Simulation summary

Ti4Mn4VFe3Al4 [P-43m, #215] was studied in MS2, where its calculated band gap equals 0.00 eV.
Cs2NaScH6 [Fm-3m, #225] was studied in hybrid DFT (HSE06), where its calculated band gap equals 4.22 eV.
Within hybrid DFT (HSE06), the (100) face of HoRu2Si2 [I4/mmm, #139] (film thickness 4.1 Å) is found to have a calculated band gap of 0.00 eV.
Within DFT-LDA, the (010) face of ordered Cs0.2Rb0.8F [C2/m, #12] (film thickness 4.0 Å) is found to have a calculated band gap of 5.12 eV.